Compound, System, Functional, Remark, Result
gas-phase reaction SiCl3(CH2CH2CH3) + Si(O)(OSiH3)2 → SiCl(OSiH3)2(OSiCl2(CH2CH2CH3)), "second reactant: a molecular model of a silanone, which is an Si=O; surface modeled: silica", PW6B95-D3(BJ)//ωB97X-D3(BJ), not checked against measurements, heat of reaction ΔH at 298 K -323.0 kJ/mol
gas-phase reaction Mg(OiPr)2 + H2O → Mg(OH)(OiPr) + iPrOH, -, ωB97M(2)//PBE0-D3(BJ), not checked against measurements, "heat of reaction at 298 K (ΔH, negative if exothermic) 1.2 kJ/mol"
"BBr3 + SiH4 → BBr2SiH3 + HBr (silylation, gas phase)", -, PBE0-D3(BJ)//ωB97X-D3(BJ), not checked against measurements, heat of reaction ΔH at 298 K 72.5 kJ/mol
gas-phase reaction Mo((CH3)3CN)2Cl2 → Mo((CH3)3CN)Cl2 + (CH3)3CN, -, CCSD(T)//PBE0-D3(BJ), "not checked against measurements; a species has a lower, rearranged form", ΔH_rxn at 298 K 453.7 kJ/mol
gas-phase reaction Co(acac)2 + HF → CoF(acac) + Hacac, acac: acetylacetonato, PBE0-D3(BJ), not checked against measurements, "heat of reaction at 298 K (ΔH, negative if exothermic) 77.6 kJ/mol; molar reaction entropy Δ_rS_m at 298 K and 1 bar 64 J/(mol K)"
the gas-phase reaction Be(NMe2)2 → BeH(NMe2) + MeN=CH2, -, r2SCAN-D4//PBE0-D3(BJ), not checked against measurements, "heat of reaction at 298 K (ΔH, negative if exothermic) 189.6 kJ/mol"
gas-phase reaction HF + Si(OSiH3)3 → H + SiF(OSiH3)3, "second reactant: a molecular model of an E′ centre, which is a threefold Si with an unpaired electron; surface modeled: silica", ωB97M-V//ωB97X-D3(BJ), not checked against measurements, heat of reaction ΔH at 298 K -130.5 kJ/mol; Gibbs free energy of the products relative to the reactants at 100 °C and 1 bar -106.8 kJ/mol; Gibbs free energy of the products relative to the reactants at 200 °C and 1 bar -101.3 kJ/mol; Gibbs free energy of the products relative to the reactants at 300 °C and 1 bar -96.1 kJ/mol; Gibbs free energy of the products relative to the reactants at 400 °C and 1 bar -91.2 kJ/mol
gas-phase reaction cyclo[C(CH(CH3)2)CH2CH2C(CH3)CHCH] → cyclo[C(CH3)CH2CH2C(CHCH3)CHCH] + CH3, -, CCSD(T)//PBE0-D3(BJ), -, ΔH_rxn at 298 K 284.2 kJ/mol
gas-phase reaction between BBr3 and SiCl2 yielding the insertion product BBr2SiBrCl2, -, r2SCAN-D4//ωB97X-D3(BJ), -, heat of reaction ΔH at 298 K -168.4 kJ/mol
the gas-phase reaction Sc(Me-amd)3 → Sc(CH3NC(CH3)NCH2)(Me-amd) + HMe-amd, "HMe-amd: N,N'-dimethylacetamidine, Me-amd: N,N'-dimethylacetamidinate", r2SCAN-D4//PBE0-D3(BJ), not checked against measurements, ΔH_rxn at 298 K 284.6 kJ/mol
gas-phase formation of RuO(NH2NH)F3 and HF from RuOF4 and N2H4 by protonolysis, -, ωB97M-V//ωB97X-D3(BJ), this method missed its lab check on transition metals' reaction enthalpies, heat of reaction ΔH at 298 K -124.8 kJ/mol; Gibbs free energy of the products relative to the reactants at 100 °C and 1 bar -120.2 kJ/mol; Gibbs free energy of the products relative to the reactants at 200 °C and 1 bar -119.2 kJ/mol; Gibbs free energy of the products relative to the reactants at 300 °C and 1 bar -118.5 kJ/mol; Gibbs free energy of the products relative to the reactants at 400 °C and 1 bar -118.0 kJ/mol
the gas-phase reaction Al(N(CH3)2)2Cl → Al(N(CH3)2)2 + Cl, -, PBE0-D3(BJ), not checked against measurements, "ΔH_rxn at 298 K 496.8 kJ/mol; ΔrS at 298 K, 1 bar 137 J/(mol K)"
the gas-phase reaction CH3CHCCCH2 → CH2CCCH + CH3, -, PBE0-D3(BJ), not checked against measurements, "ΔH_rxn at 298 K 348.8 kJ/mol; ΔrS at 298 K, 1 bar 166 J/(mol K)"
gas-phase reaction Hf(NMe2)3(NEt2) → HfH(NMe2)3 + EtN=CHMe, -, ωB97M-V//PBE0-D3(BJ), not checked against measurements, "heat of reaction at 298 K (ΔH, negative if exothermic) 170.2 kJ/mol; Gibbs free energy of reaction at 298 K and 1 bar 115 kJ/mol; Gibbs free energy of reaction at 500 K and 1 bar 74 kJ/mol; Gibbs free energy of reaction at 700 K and 1 bar 34 kJ/mol"
the gas-phase reaction TeH(iBu) → TeH2 + Me2C=CH2, -, ωB97M(2)//PBE0-D3(BJ), not checked against measurements, "heat of reaction at 298 K (ΔH, negative if exothermic) 77.5 kJ/mol"
the gas-phase reaction Zn(tBu)Cl → ZnHCl + Me2C=CH2, -, r2SCAN-D4//PBE0-D3(BJ), not checked against measurements, "heat of reaction at 298 K (ΔH, negative if exothermic) 77.3 kJ/mol"